[MACE-MPA-0 (machine-learned potential)] In3GaAl2N6 (Cm): isotropic shear modulus μ (Hill approximation) = 68.53 GPa, modulus of elasticity (Hill average) = 175.6 GPa, Hill-averaged Poisson ratio = 0.281, Vickers hardness predicted by an empirical model = 10.35 GPa, polycrystalline longitudinal elastic wave velocity vl = 6.266 km/s, polycrystalline transverse sound velocity = 3.457 km/s
[PBE] W (Im-3m): density of states within about 0.2 eV of the Fermi energy = 0.455 states/eV per atom, mean carrier speed at the Fermi energy = 8.154 10⁵ m/s, isotropic shear modulus μ (Hill approximation) = 148.1 GPa, modulus of elasticity (Hill average) = 383.7 GPa, elastic stiffness constant C11 = 531.0 GPa, elastic stiffness constant C12 = 204.2 GPa; vs measured: shear modulus = 150 GPa (soft), Young's modulus = 407 GPa (bcc, 298 K), C11 = 501 GPa (bcc), C12 = 201 GPa (single crystal)